Simulation summary

TASK predicts that substitutional nitrogen (N_O) near the interface in an amorphous Al2O3-on-InGaZn4O7 stack, both layers amorphous (3-coordinated site (all Al) in amorphous Al2O3, 5.2 Å away from interface 1) (remark: one site in one model; shallow levels aren't counted) has a stable charge with the Fermi level at the VBM of amorphous InGaZn4O7 of 1 e and a stable charge with the Fermi level at the CBM of amorphous InGaZn4O7 of -1 e.